We ran HSE06 on Cs2TaBr2Cl2I2 in Fmmm and found that its energy of mixing from Cs2TaCl4I2 and Cs2TaBr4I2 in the I4/mmm structure is -15.77 meV/atom.